Calculated properties

In<sub>2</sub>MgLa<sub>4</sub> (R-3m)
functional: DFT-r2SCAN
mean Bader basin volume (La): 30.9 Å³
mean Bader basin volume (Mg): 20.8 Å³
mean Bader basin volume (In): 45.0 Å³

Ac<sub>2</sub>LaCs<sub>3</sub>S<sub>6</sub> (C2/m)
functional: r²SCAN+rVV10
mean Bader basin volume (Cs): 38.7 Å³
mean Bader basin volume (La): 21.9 Å³
mean Bader basin volume (Ac): 25.4 Å³
mean Bader basin volume (S): 36.2 Å³

Pd<sub>4</sub>YCa<sub>3</sub> (P4/mmm)
functional: DFT-r2SCAN
mean Bader basin volume (Ca): 13.7 Å³
mean Bader basin volume (Y): 15.1 Å³
mean Bader basin volume (Pd): 29.2 Å³

MgSr<sub>2</sub>BaSi<sub>2</sub>O<sub>8</sub> (P-3m1)
functional: DFT-r2SCAN
mean Bader basin volume (Ba): 22.9 Å³
mean Bader basin volume (Sr): 15.8 Å³
mean Bader basin volume (Mg): 4.5 Å³
mean Bader basin volume (Si): 2.8 Å³
mean Bader basin volume (O): 14.9 Å³

ScFe4Ru (F-43m)
functional: DFT-r2SCAN
mean Bader basin volume (Sc): 10.0 Å³
mean Bader basin volume (Fe): 13.0 Å³
mean Bader basin volume (Ru): 19.9 Å³

PuHg<sub>3</sub>O<sub>2</sub>F<sub>6</sub> (Cmmm)
functional: r²SCAN+rVV10
mean Bader basin volume (Hg): 20.5 Å³
mean Bader basin volume (Pu): 15.1 Å³
mean Bader basin volume (O): 13.6 Å³
mean Bader basin volume (F): 13.1 Å³

FeMoTa<sub>6</sub> (I4/mmm)
functional: DFT-r2SCAN
mean Bader basin volume (Ta): 17.0 Å³
mean Bader basin volume (Mo): 17.9 Å³
mean Bader basin volume (Fe): 14.8 Å³

Cs3NaSb2 (C2/c)
functional: r²SCAN+rVV10
mean Bader basin volume (Cs): 41.9 Å³
mean Bader basin volume (Na): 12.1 Å³
mean Bader basin volume (Sb): 58.2 Å³

rock-salt CaO (Fm-3m)
functional: DFT-r2SCAN
mean Bader basin volume (Ca): 11.6 Å³
mean Bader basin volume (O): 15.9 Å³

Zn<sub>3</sub>Rb<sub>2</sub>S<sub>4</sub> (Ibam)
functional: DFT-r2SCAN
mean Bader basin volume (Rb): 27.1 Å³
mean Bader basin volume (Zn): 13.2 Å³
mean Bader basin volume (S): 30.6 Å³

Fe2P2O7 (C2/m)
functional: r²SCAN+U
mean Bader basin volume (Fe): 13.3 Å³
mean Bader basin volume (P): 2.8 Å³
mean Bader basin volume (O): 17.6 Å³

AuNi<sub>4</sub>La<sub>2</sub>Si<sub>3</sub> (P-4m2)
functional: DFT-r2SCAN
mean Bader basin volume (La): 19.9 Å³
mean Bader basin volume (Ni): 14.4 Å³
mean Bader basin volume (Au): 20.5 Å³
mean Bader basin volume (Si): 16.4 Å³